Simulation summary

Crystal	Symmetry	System	Functional	Magnetic-ion character at the poorer band edge in DMFT, set to 0 if gapless or if a wide band determines the gap [%]
Co4Pt	I4/m	double counting: fixed, bands: pbesol, kelvin: 600	PBEsol+DMFT at 600 K with a fixed double counting	0.00